DFT results

crystal, system, functional, remark, "monolayer thickness (from the uncoated surface's top atom to the molecules', not counting H) [Å]"
(111) face of bare aluminum, "ordered monolayer of the thiol C6H6S (R-SH → RS* + ½ H2, R = phenyl), Γ = 4.84 molecules nm⁻², 2/cell", rev-vdW-DF2, this kind of calculation missed its lab check, 6.0